Simulation summary

Calculations on Ti3CoZn2 (space group P4/mmm) with r2SCAN yield an interband ε2 (3 eV) of 17 and an interband ε2 (5 eV) of 6.8.
Calculations on Rh2AuZn3 (space group Cmmm) with r2SCAN yield a reflectance (450 nm) of 52 %, a reflectance (550 nm) of 55 %, a reflectance (633 nm) of 56 % and a reflectance (650 nm) of 56 %.
Calculations on SrTcN3 (space group C2/c) with r2SCAN yield a nearest neighbours (Tc–N) of 1.71 Å and a nearest neighbours (Sr–N) of 2.51 Å.
With r2SCAN, we obtain for Sr2LaPt4Sn3 (space group P-4m2) a states at the Fermi level per eV per atom of its element (Sr 4d) of 0.39, a states at the Fermi level per eV per atom of its element (La 5d) of 0.64, a states at the Fermi level per eV per atom of its element (La 4f) of 0.057, a states at the Fermi level per eV per atom of its element (Pt 5d) of 0.21, a states at the Fermi level per eV per atom of its element (Sn 5s) of 0.042 and a states at the Fermi level per eV per atom of its element (Sn 5p) of 0.45.
With r2SCAN, we obtain for Bi6HfO8(PO4)2 (space group C2) an elastic constant (C11) of 86.9 GPa, an elastic constant (C12) of 24.7 GPa, an elastic constant (C13) of 45.5 GPa, an elastic constant (C22) of 159 GPa, an elastic constant (C23) of 30.0 GPa and an elastic constant (C33) of 129 GPa.
Calculations on Sr2AgAuSb2 (space group P-6m2) with r2SCAN+rVV10 yield a shear modulus of 32.3 GPa, a Young's modulus of 80.7 GPa, a Poisson ratio of 0.25, a density of 7.19 g/cm³, a hydrostatic bulk modulus of 48.5 GPa and a universal anisotropy index of 0.52.
With r2SCAN, we obtain for Rh3Zn2Ga (space group Cmmm) a mean Bader charge (Rh) of -0.54 e, a mean Bader charge (Zn) of 0.48 e and a mean Bader charge (Ga) of 0.66 e.
Calculations on Li2Al2CrSbO8 (space group Cm) with HSE06 yield a computed least direct gap of 4.52 eV and a computed band gap with spin-orbit coupling of 4.31 eV.